First-principles data

GLLB-SC run on ilmenite-type zinc metastannate (R-3), (0001) biaxial strain, ε = +3% finished: electron effective mass m* = 0.23 m0
DFT (PBE) run on SnCo₆GeSi (P-6) finished: cell volume per atom = 12.8 Å³ per atom
DFT (PBEsol) run on GaAl5P6 (Cm) finished: cell volume per atom = 20.4 Å³ per atom
rev-vdW-DF2 run on Pb8SSe7 (Pmmm) finished: formation energy from the elements = -0.58 eV per atom
SCAN run on VHf₃CN₃ (Amm2) finished: DOS near EF (about ±0.2 eV) = 0.244 states/eV per atom, spin polarisation of the electronic states near the Fermi level = 2.29 %, largest local magnetic moment (spin contribution) = 1.670 Bohr magnetons
PW91 run on RuFe (Pm-3m) finished: C12 = 194.2 GPa, C44 = 149.8 GPa, largest local magnetic moment (spin contribution) = 2.399 Bohr magnetons, Poisson's ratio (Voigt–Reuss–Hill average) = 0.319, isotropic aggregate VP = 5.855 km/s, polycrystalline shear wave velocity = 3.018 km/s
DFT (PBE) run on Sc3AlB2N6 (Cm) finished: electron effective mass m* = 1.84 m0
DFT (PBE) run on AlGaP₂ (P3m1), (11-20) biaxial strain, ε = -1.2% finished: lattice parameter a = 3.856 angstrom, unit-cell edge length c = 6.313 angstrom, mass per unit volume = 3.210 g/cc, avg. NN distance rNN = 2.364 angstrom, distance from aluminum to the closest atom in its first coordination shell = 2.361 angstrom, longest Al–neighbour distance in the first coordination sphere = 2.372 angstrom
DFT (PBEsol) run on Ge3SSeTe (P3m1) finished: formation energy from the elements = -0.18 eV per atom
DFT (r2SCAN) run on B₃PAs₂ (Imm2), (100) biaxial strain, ε = +1.6% finished: elastic strain energy = 7.973 meV per atom, avg. in-plane stress (+ = tension) = 6.035 GPa
DFT (PBE) run on α-LiAlO2 (R-3m), +0.5% uniaxial strain along [0001] finished: calculated minimum direct band gap = 6.550 eV
PBE+D3(BJ) run on FePSe₃ (R-3), pressure: 6 GPa (remark: doubtful) finished: DOS near EF (about ±0.2 eV) = 0.463 states/eV per atom